r2SCAN gives LaCoSn4 (Cmcm, No. 63) a crystallographic density Dx of 7.876 g cm⁻³, an average nearest-neighbour interatomic distance of 2.795 Å, an a-axis lattice constant of 4.432 Å, a unit-cell edge length b of 18.27 Å, a unit-cell parameter c of 7.007 Å and a mean first-shell distance at the Sn site of 3.103 Å.

PBEsol gives MnRhNiAl (Pmmm) a crystallographic density Dx of 8.011 g cm⁻³, an average nearest-neighbour interatomic distance of 2.529 Å, an a-axis lattice constant of 3.157 Å, a unit-cell edge length b of 3.951 Å, a unit-cell parameter c of 4.047 Å and an average of the 12 shortest interatomic distances from the Al site of 2.641 Å.

r2SCAN gives Sc4SbS3 (I4/mmm, No. 139) a crystallographic density Dx of 4.147 g cm⁻³, an average nearest-neighbour interatomic distance of 2.638 Å, an a-axis lattice constant of 5.439 Å, a unit-cell parameter c of 10.77 Å and an average of the 6 shortest interatomic distances from the Sb site of 2.761 Å.

rVV10 gives CIN (Pmmn, No. 59) a crystallographic density Dx of 3.307 g cm⁻³, an average nearest-neighbour interatomic distance of 1.457 Å, an a-axis lattice constant of 4.277 Å, a unit-cell edge length b of 6.082 Å, a unit-cell parameter c of 5.905 Å and a mean first-shell distance at the I site of 2.036 Å.

PBEsol predicts that Ag5In2 (P-1, No. 2) has a crystallographic density Dx of 10.11 g cm⁻³, an average nearest-neighbour interatomic distance of 2.870 Å, an a-axis lattice constant of 5.038 Å, a unit-cell edge length b of 5.086 Å, a unit-cell parameter c of 5.168 Å and an average of the 12 shortest interatomic distances from the In site of 2.958 Å.

r2SCAN predicts that Y3In5 (Cmmm, No. 65) has a crystallographic density Dx of 6.807 g cm⁻³, an average nearest-neighbour interatomic distance of 3.217 Å, an a-axis lattice constant of 9.145 Å, a unit-cell edge length b of 9.468 Å, a unit-cell parameter c of 4.738 Å and an average of the 12 shortest interatomic distances from the Y site of 3.323 Å.

r2SCAN predicts that Ba8LaYS10 (P4, No. 75) has a crystallographic density Dx of 4.458 g cm⁻³, an average nearest-neighbour interatomic distance of 2.981 Å, an a-axis lattice constant of 9.873 Å, a unit-cell parameter c of 6.294 Å and a mean first-shell distance at the S site of 3.089 Å.

r2SCAN predicts that W2RuPd2Si4 (P3m1) has a crystallographic density Dx of 8.928 g cm⁻³, an average nearest-neighbour interatomic distance of 2.479 Å, an a-axis lattice constant of 3.982 Å, a unit-cell parameter c of 10.75 Å and an average of the 8 shortest interatomic distances from the Pd site of 2.572 Å.

HSE06 predicts that GeC2N4 (Pn-3m) has a crystallographic density Dx of 1.582 g cm⁻³, an average nearest-neighbour interatomic distance of 1.280 Å and an a-axis lattice constant of 6.844 Å.

PBEsol gives PrRhNiPbSb (P4/nmm, No. 129) a crystallographic density Dx of 10.27 g cm⁻³, an average nearest-neighbour interatomic distance of 2.676 Å, an a-axis lattice constant of 4.353 Å, a unit-cell parameter c of 10.77 Å and an average of the 4 shortest interatomic distances from the Pb site of 2.649 Å.

PBEsol predicts that Pt9AuSn2 (P4/mmm) has a crystallographic density Dx of 19.09 g cm⁻³, an average nearest-neighbour interatomic distance of 2.794 Å, an a-axis lattice constant of 3.980 Å, a unit-cell parameter c of 12.03 Å and an average of the 12 shortest interatomic distances from the Pt site of 2.821 Å.

As measured, Ti2CSn (P63/mmc) has a density of 6.36 g/cm³. r2SCAN predicts that Ti2CSn (Ama2, No. 40) has a crystallographic density Dx of 5.007 g cm⁻³, an average nearest-neighbour interatomic distance of 2.030 Å, an a-axis lattice constant of 3.189 Å, a unit-cell edge length b of 9.269 Å, a unit-cell parameter c of 10.16 Å and a mean first-shell distance at the Ti site of 1.971 Å.

r2SCAN gives Y3Co2Sn4 (P-6, No. 174) a crystallographic density Dx of 7.368 g cm⁻³, an average nearest-neighbour interatomic distance of 2.823 Å, an a-axis lattice constant of 7.366 Å, a unit-cell parameter c of 4.122 Å and a mean first-shell distance at the Sn site of 2.942 Å.

r2SCAN gives Ir7Sn (Fm-3m, No. 225) a crystallographic density Dx of 20.57 g cm⁻³, an average nearest-neighbour interatomic distance of 2.754 Å, an a-axis lattice constant of 7.790 Å and an average of the 12 shortest interatomic distances from the Sn site of 2.754 Å.

r2SCAN predicts that Sc3TiPd12 (P-3m1) has a crystallographic density Dx of 9.782 g cm⁻³, an average nearest-neighbour interatomic distance of 2.772 Å, an a-axis lattice constant of 5.598 Å, a unit-cell parameter c of 9.131 Å and an average of the 12 shortest interatomic distances from the Sc site of 2.804 Å.

r2SCAN predicts that YbLa2O4I (P4/mmm, No. 123) has a crystallographic density Dx of 6.707 g cm⁻³, an average nearest-neighbour interatomic distance of 2.482 Å, an a-axis lattice constant of 4.100 Å, a unit-cell parameter c of 9.453 Å and an average of the 4 shortest interatomic distances from the La site of 2.272 Å.